HoMn4Al8 (I4/mmm); r2SCAN meta-GGA (remark: With all its spins parallel, the crystal lies 25 meV per spin above this order in r2SCAN, which is far less than in the model. So its spins don't follow the model, and none of these values can be relied on); mean-field transition temperature T_MF without 4f moments 1050 K; Curie–Weiss temperature excluding 4f moments -868 K; spin-wave bandwidth 332 meV; maximum magnon velocity v_max 110 km/s